With r2SCAN, we obtain for SrLaNiCoO6 (space group I-4) an incompressibility of 175 GPa.
With r2SCAN, we obtain for V2SiS4 (space group #227) an E_form of -1.03 eV/atom.